According to transition-state theory on optB88-vdW//r2SCAN+rVV10, the reaction O-H* + Ru(EtCp)2 → O-Ru(EtCp)* + EtCpH (Ru(EtCp)2 = bis(ethylcyclopentadienyl)ruthenium) at a full inhibitor layer of (dimethylamino)dimethyl(octyl)silane (bound by SiMe2(nOct)(NMe2) + H* → SiC10H23* + C2H7N; 0.7 per nm²) on methylated amorphous SiO2 (a model of SiOCH), with 2.8 Si-CH3 and 1.4 OH per nm² (1.45 nm² cell, gas at 10 Pa) (remark: not checked against measurements; one patch of a glass that a learned potential made; the slab may have a lower form; with estimated vibrations) has an Arrhenius E$_{a}$ of the reaction from the adsorbed state at 250 °C of 2.00 eV, a log k (base 10, k in s⁻¹) for the surface reaction from the adsorbed state at 250 °C of -6.1, a lg(k$_{rev}$/s⁻¹), T = 250 °C of 7.0, an E$_{a}$ for desorption of the gaseous product (Arrhenius, 250 °C) of 1.72 eV, a decadic logarithm of the rate constant for release of the gaseous product from the surface in s⁻¹ at 250 °C of 2.6 and a log10 of the reaction probability at 250 °C of -20.9.
According to transition-state theory on rev-vdW-DF2//r2SCAN+rVV10, the reaction [C4H9O3P]H* + Mo(NtBu)2(NMe2)2 → [C4H9O3P]Mo(NtBu)2(NMe2)* + HNMe2 (Mo(NtBu)2(NMe2)2 = bis(tert-butylimido)bis(dimethylamido)molybdenum) at a full inhibitor layer of butylphosphonic acid (bound by BuPO3H2 → PC4H10O3* + ½ H2; 5.6 per nm²), less one molecule per cell, on pristine TiN(100) (in-plane cell area 1.78 nm², pressure of the gas 10 Pa) (remark: not checked against measurements; from a constrained structure, not a true saddle; with estimated vibrations) has an Arrhenius E$_{a}$ of the reaction from the adsorbed state at 250 °C of 4.75 eV, a log k (base 10, k in s⁻¹) for the surface reaction from the adsorbed state at 250 °C of -37.1 and a log10 of the reaction probability at 250 °C of -51.7.